DFT results

Within r2SCAN+rVV10, the etch step F2(g) → F (on the site's neighbour Si) + F (on the site's own Si), with the surface's Si-Si parted (the first reaction of F2 near the Si-Si back bond of (*Si)(*SiH)SiF2; once the site has reacted with 1 HF) on Si(110), with one H on each top Si atom (1.25 nm² cell) (remark: this method missed its lab check on barriers; another bond may react more easily; the saddle may be that of another motion) is found to have an E<sub>act</sub> (adsorbed reactants → TS) of 0.01 eV, an energy of the transition state with respect to the infinitely separated reactants of -0.11 eV, a reverse barrier height of 7.51 eV and an overall reaction barrier, taken as the greatest climb from any state to one after it of 0.01 eV.

Within r2SCAN+rVV10, the ligand transfer F* + SiCl3(CH3) → Cl* + SiFCl2(CH3), which hands Cl to a top Si atom (originally bonded to 3 O and 1 F) on a-SiO<sub>2</sub> surface, F surface density 4.1 nm⁻² (in-plane supercell area: 1.45 nm2) (remark: this method missed its lab check on barriers; one patch of a glass that a learned potential made; the surface is metastable, as it has a lower form) is found to have an E(TS) − E(adsorbed state) of 1.95 eV, an E<sub>TS</sub> − E<sub>separated</sub> reactants of 1.45 eV, a barrier for the reverse step, starting from the adsorbed products of 1.65 eV and a maximum energy climb along the path through desorption, from any state to a later one of 1.95 eV.

The reaction Ge2H5* + H* → GeH2* + GeH4(g) (elimination from an adsorbed fragment; the group's GeH3 leaves with the other site's H, and its Ge atom bonds to that site) at two bonded surface atoms (Ge-Ge2H5 and Ge-H) on otherwise hydrogen-terminated Si(110) surface (computational cell spanning 1.25 nm^2) was studied in RPBE//r2SCAN+rVV10 (remark: not checked against measurements; the saddle may be that of another motion), where its E<sub>a</sub> (largest rise from a local minimum to a saddle point) equals 2.04 eV and its E<sub>a</sub>,rev, largest minimum-to-saddle rise equals 0.60 eV.

The reaction GeH3Cl(g) → GeH3* + Cl* (dissociative adsorption) at two bonded surface atoms (bare Ge and bare Ge) on otherwise H-passivated Ge(110) surface (1.36 nm² simulation cell) was studied in RPBE//r2SCAN+rVV10 (remark: r2SCAN+rVV10 missed its lab check on barriers), where its barrier height referenced to the adsorbed state equals 0.44 eV, its E<sub>TS</sub> − E(separated reactants) equals 0.63 eV, its activation energy of the reverse reaction equals 1.57 eV and its effective energy barrier (largest climb from any state to any later state on the path) equals 0.63 eV.